Crystal  Functional  Remark  Result
single Cu adatom on Ga-substituted Al(111) (Ga in 1/4 of the top layer)  RPBE  not checked against measurements; the adatom is metastable, as it's lower once it enters or rearranges the surface; the added element's arrangement is assumed  activation energy for adatom hopping along the easiest direction 0.146 eV; activation barrier for atomic exchange between the adatom and the surface layer 0.176 eV
a single Ru adatom on two layers of pseudomorphic Ag on Ru(0001)  r2SCAN+rVV10  not checked against measurements; the adatom is only metastable, as it can enter the surface; the adatom is metastable, as it's lower once it enters or rearranges the surface; the added element's arrangement is assumed  activation energy for adatom hopping along the easiest direction 0.038 eV